Within HSE06 on r2SCAN geometries, an O atom (bonded to 4 In; 3.07 Å from the defect) at interstitial H (charge -1; as H on metal; nearest metals In at 2.0 Å, In at 2.0 Å, Ga at 3.0 Å, Ga at 3.2 Å and In at 3.5 Å) in amorphous In-Ga oxide (In:Ga = 2:1) (remark: such values missed their lab check; a learned potential made the glass; usually not the lowest form at this charge; includes a lasting rearrangement of the glass) is found to have a quadrupole coupling C_Q of ¹⁷O of 2.01 MHz. The reaction H2(g) + Cl* → H* + HCl(g) (exchange with a surface group; the molecule's H atom bonds to the surface group's Cl atom, and the rest of the molecule stays on the surface) at a surface Ga atom on otherwise clean GaAs(001)-c(4×4)α (H on a neighbouring As, middle dimer of its block, 1.28 nm² cell) was studied in transition-state theory on rev-vdW-DF2//r2SCAN+rVV10 (remark: not checked against measurements), where its log10 of the rate of crossing the barrier in s⁻¹ (from the gas at 1 Torr, per free site, 400 °C) equals -6.1, its log10 of the rate of crossing the barrier in s⁻¹ (from the gas at 1 Torr, per free site, 550 °C) equals -4.2 and its log10 of the rate of crossing the barrier in s⁻¹ (from the gas at 1 Torr, per free site, 700 °C) equals -2.8. The recoil ejection of F from the surface of initially bare monoclinic HfO2(-111), then modified (added HF: 0.8 per nm²) (kick along the outward normal to the F atom, which has 2 F-Hf bonds to the surface and lies 0.81 Å below the highest atom, 1.31 nm² cell at 0 K) was studied in r2SCAN+rVV10 on r2SCAN geometries (remark: not checked against measurements), where its frozen-atom removal energy (to take neutral F far away with every atom frozen) equals 7.58 eV. Within r2SCAN on HSE06 geometries, F on O's site next to Mg on Hf's site in HfZrO4 (Pc) (polar orthorhombic phase, Hf and Zr in alternate (001) planes, charge 0, spin 1/2, on the O site with 1 Hf and 2 Zr at a mean 2.11 Å, about C1 symmetry, nucleus: O with 2 Hf at 2.02 to 2.21 Å and 1 Zr at 2.17 Å, 2.6 Å from the atom with the most spin) (remark: this charge is never the stable one; in a test radical the isotropic part was over 25% off the all-electron value) is found to have an isotropic ¹⁷O hyperfine coupling a of -17.9 MHz and an axial ¹⁷O hyperfine coupling b (A∥ = a + 2b) of -15.3 MHz. Within G0W0@r2SCAN + r2SCAN relaxation energies, Mg incorporated on the C sublattice (Mg_{C}) in Si2CN4 (silicon carbodiimide nitride) (Aea2) (remark: the host's gap may be too narrow; not converged with the cell's size; not checked against measurements) is found to have a transition level above valence band (+2/+1) of 2.84 eV and a transition level above valence band (-1/-2) of 3.87 eV. The band of the Hf-Cl stretch of Cl bonded to Hf (one mode per cell) at the reacting site after the step O-HfCl3* + H2 → O-HfHCl2* + HCl (earlier: HfCl4 binds at O-H and loses Cl as HCl) on hydroxylated α-cristobalite SiO2(101) (single silanols, 4.9 OH/nm²) (A_cell = 1.6 nm²) was studied in rev-vdW-DF2 (remark: such values missed their lab check in r2SCAN+rVV10; the product may have lower forms), where its harmonic wavenumber equals 373 cm-1. Cu incorporated on the Y sublattice (Cu_{Y}) in cubic yttrium(III) oxide (charge +1, spin 1/2, on the Y site with 6 O at a mean 2.28 Å, about C1 symmetry, nucleus: O with 4 Y at 2.28 to 2.37 Å, 2.7 Å from the atom with the most spin) was studied in PBEsol on HSE06 geometries, where its isotropic ¹⁷O hyperfine coupling a equals -16.2 MHz, its axial ¹⁷O hyperfine coupling b (A∥ = a + 2b) equals -26.7 MHz, its quadrupole coupling eQVzz/h of ¹⁷O equals -2.80 MHz and its net spin on the atom (in its Voronoi cell) equals 0.174 electrons. Within BEEF-vdW on rescaled rev-vdW-DF2 geometries, hafnium incorporated at one Si lattice site 5.3 Å beneath the ZrSi2(021) surface (Si-terminated) (c shortest, b longest axis (c < a < b)) (remark: the same calculation in rev-vdW-DF2 missed its lab check on pure metals) is found to have a substitution energy (Hf taken from solid Hf, Si returned to solid Si) of 2.22 eV. CH3C(O)O on Ir(100) was studied in optB88-vdW//rev-vdW-DF2 (remark: the same calculation in rev-vdW-DF2 missed its lab check), where its formation energy (against CH4(g), H2O(g) and H2(g)) equals 1.08 eV. Sc incorporated on the Al sublattice next to Hf incorporated on the Al sublattice (Sc_{Al}–Hf_{Al}) in AlN (aluminum nitride) (charge 0, spin 1/2, about C1 symmetry, nucleus: Al with 4 N at 1.88 to 1.89 Å, 5.32 Å from the atom with the most spin) was studied in DD-PBE0 on HSE06 geometries, where its quadrupole coupling eQVzz/h of ²⁷Al equals 1.80 MHz and its net spin on the atom (in its Voronoi cell) equals 0.005 electrons. Within PBEsol on r2SCAN geometries, Ca incorporated on the Os sublattice (Ca_{Os}) in OsAl (Pm-3m) (remark: not checked against measurements) is found to have a solution energy (against bulk Ca and bulk Os) of 2.16 eV. Within PBE0-D3(BJ) on r2SCAN+rVV10 geometries, one Ar atom in amorphous InGaZnO4 (at one cell's bottleneck, centred 1.95 Å from the nearest atom of the undisturbed glass, closest contact Ar to O 2.51 Å) (remark: not checked against measurements; a learned potential made the glass; bonds of the glass change; the gas only turns or shifts at the saddle; the barrier is only a lower bound for its path; a lower path may be missing; the top is approximate, as no saddle converged) is found to have a barrier to permeation (highest point of the easiest path through the glass, relative to the free gas) of 3.81 eV and a barrier to diffusion (highest point of the easiest path through the glass, relative to the lowest site) of 2.40 eV. The reaction CH3* + H* → CH4(g) (recombinative desorption) at two top atoms that face each other across a trough (Ge-CH3 and Ge-H) on H-terminated Ge(110) except at the reaction site (lateral cell area of 1.36 nm²) was studied in rev-vdW-DF2//r2SCAN+rVV10 (remark: r2SCAN+rVV10 missed its lab check on barriers; a state with two lone dangling bonds may have a lower, spin-polarized form), where its activation barrier (from the start of the path) equals 1.88 eV and its reverse barrier (from the adsorbed products) equals 0.90 eV. Ti incorporated on the Si sublattice next to a C-on-Si antisite (Ti_{Si}–C_{Si}) in 4H-silicon carbide (4H polytype, charge -1, spin 1/2, on the quasi-cubic site of Si and the quasi-cubic site of Si, about C1 symmetry, nucleus: Ti with 4 C at 2.05 to 2.10 Å, part of the defect and with the most spin) was studied in r2SCAN on HSE06 geometries (remark: transition-metal guests' couplings missed their lab check; the orbital term is left out, and may be large; in a test radical the isotropic part was over 25% off the all-electron value), where its axial ⁴⁷Ti hyperfine coupling b (A∥ = a + 2b) equals -9.28 MHz. monoclinic (P21/c) HfO2 with Al on 3.12% of the cation sites, Sc on 3.12% of the cation sites and compensating vacancies on 1.56% of the O sites (stress-free, one quasi-random Hf30AlScO63 cell) was studied in HSE06 (remark: not checked against measurements), where its shortest edge of the pseudocubic cell equals 5.127 Å, its middle edge of the pseudocubic cell equals 5.162 Å and its longest edge of the pseudocubic cell equals 5.281 Å. the reactant complex of the gas-phase abstraction Co(Me-amd)2 + CH3 → Co(CH3NC(CH2)NCH3)(Me-amd) + CH4 (quintet; Me-amd: N,N'-dimethylacetamidinate) was studied in PBE0-D3(BJ)//ωB97X-D3(BJ) (remark: not checked against measurements), where its enthalpy at 298 K relative to the separated reactants equals -7.9 kJ/mol. the reaction MoH2Cp2* → MoH2(cyclo[CCHCHCHCH])(Cp)* + H* on Si-terminated tetragonal MoSi2(112) precovered with 4.8 I per nm² (1.65 nm² cell) was studied in optB88-vdW//rev-vdW-DF2 (remark: the same calculation in rev-vdW-DF2 missed its lab check on clean surfaces' barriers; the surface itself rearranges; the layer rearranges into a higher form than its reference, and a lower one may exist), where its activation barrier from the adsorbed reactant equals 0.98 eV and its energy of the transition state less that on the clean surface, both relative to the gas equals 0.20 eV. Within r2SCAN, P incorporated on the O sublattice (P_{O}) in ZnO (zinc(II) oxide) (total magnetization (μB): 1 for q = +4, 0 for q = +3) (remark: it has rearranged away from the named sites; one charge is never the lowest (negative U); the same atoms are lower as another defect; an unsure charge correction; one charge would lose its carrier to a band) is found to have a mass-weighted displacement ΔQ between the charge states (+4/+3) of 9.96 amu^½ Å and a largest displacement of an atom between the charge states (+4/+3) of 1.05 Å. Within LC-ωPBE-D3(BJ)/SMD//B3LYP-D4, the Si–N bond-breaking reaction of the SiCN model cluster Si(CH3)2(NH2)-NHSiH3 with HO2⁻ (O–O bond retained) in water (explicit solvation by 3 further H2O, 1 mol dm⁻³ etchant, by an associative mechanism) (remark: this method missed its lab check) is found to have a Gibbs energy of the reactant complex relative to the separated reactants (25 °C) of 12.7 kJ/mol, a Gibbs energy of the first transition state relative to the separated reactants (Si-O forms, 25 °C) of 69.8 kJ/mol, a Gibbs energy of the intermediate relative to the separated reactants (adduct, 25 °C) of 58.9 kJ/mol, a Gibbs energy of the second transition state relative to the separated reactants (Si-N breaks and H transfer, 25 °C) of 80.6 kJ/mol and a Gibbs energy of the product complex relative to the separated reactants (25 °C) of 2.9 kJ/mol. Within RPBE//rev-vdW-DF2, the dissociation of adsorbed MoO2I2 into adsorbed MoO2I and I on CO-precovered Mo(110) (10.7 CO per nm²) (lateral cell area: 1.12 nm²) (remark: the layer rearranges into a higher form than its reference, and a lower one may exist; the barrier may be too high, as the path starts above the reactants' lowest state; the saddle has no imaginary mode on a rigid slab; the reactant is unbound in this method, so this means little) is found to have an activation barrier from the adsorbed reactant of 1.25 eV. The reaction H2O(g) → OH* + H* (dissociative adsorption; OH goes to the Ga atom and H to the Sb atom) at two bonded surface atoms (bare Ga and bare Sb) on clean GaSb (110) (lateral cell area of 1.58 nm²) was studied in r2SCAN+rVV10 (remark: this method missed its lab check on barriers), where its activation barrier (from the adsorbed state) equals 1.53 eV, its transition-state energy (relative to the separated reactants) equals 0.70 eV and its reverse barrier equals 0.73 eV. N on O's site with added H near the interface of amorphous SiO2 on amorphous InGaZnO4 (6.5 Å into the amorphous InGaZnO4 from interface 1) was studied in HSE06 (remark: one site in one model; a metastable level; the glass itself may hold the carrier; this method missed its lab check), where its transition level above valence band of amorphous InGaZnO4 (+1/0) equals 0.99 eV. the gas-phase dissociative ionization e⁻ + ZrH(vinyl)3 → ZrH(vinyl)2⁺ + C2H3 + 2 e⁻ was studied in B2GP-PLYP-D3(BJ)//ωB97X-D3(BJ) (remark: not checked against measurements), where its thermochemical threshold energy at 0 K equals 9.68 eV. Within HSE06 on r2SCAN+rVV10 geometries, planar-constrained hexagonal h-AlN with 16.7% of the cations replaced by Zn and 16.7% by Zr (-1% biaxial strain relative to the wurtzite phase's (0001) plane, one Al32Zn8Zr8N48 SQS cell) (remark: not checked against measurements) is found to have a highest filled level relative to the wurtzite film's (aligned at the anions) of 0.49 eV and a lowest empty level relative to the wurtzite film's (aligned at the anions) of -0.43 eV.